First-principles data

## intermetallic Ni5In(100) surface (Cmmm), 5.5 Å film
PET-OMat-S (machine-learned potential) results
surface energy: 1.87 J/m²

## intermetallic TiPd7Cu4(10-10) surface (P-3m1), 11.1 Å film
r2SCAN results
remark: doubtful: the cell's symmetry or starting geometry may have kept it from a lower structure
surface energy: 1.69 J/m²

## intermetallic Nb5Ru3(110) surface (P4/mmm), 6.7 Å film
PBEsol results
surface energy: 2.42 J/m²

## Cs2Pb2STe2 (C2/m), (010) surface, 5.2 Å film
r2SCAN results
surface energy: 0.14 J/m²

## radium gold oxide (Ra2AuO3) (Immm), (001) face, 6.7 Å film
r2SCAN+SOC results
surface energy: 0.51 J/m²

## intermetallic Ba4Zn2In(10-11) surface (R-3m), 4.9 Å film
r2SCAN+SOC results
surface energy: 0.40 J/m²

## As2 In4 P1 Sb1(100) surface (I-42m), 15.4 Å film
r2SCAN results
surface energy: 0.96 J/m²

## intermetallic LaZn2In(001) surface (Pmma), 7.7 Å film
LDA results
remark: doubtful: it includes the strain energy of another functional's geometry
surface energy: 0.80 J/m²

## In5 N1 P4(11-20) surface (R3m), 4.0 Å film
LDA results
remark: doubtful: it includes the strain energy of another functional's geometry
surface energy: 0.57 J/m²

## As1 Ba2 Bi1 Cd1(110) surface (Cmc2_1), 18.3 Å film
r2SCAN+D3(BJ)-ATM+SOC results
remark: doubtful: it includes the strain energy of another functional's geometry
surface energy: 0.73 J/m²

## magnesium hafnium nitride (MgHfN2) (R-3m), (10-10) face, 3.7 Å film
MACE-MPA-0+D3(BJ) (machine-learned potential) results
surface energy: 2.56 J/m²

## cadmium tin telluride (CdSn4Te5) (I4), (110) face, 20.9 Å film
r2SCAN+SOC results
remark: doubtful: it includes the strain energy of another functional's geometry
surface energy: 0.22 J/m²